monoclinic Li2RhNpO6 (space group P21/c, No. 14)
functional: DFT (r2SCAN)
DOS at the Fermi level (SOC included): 0.17 per eV per atom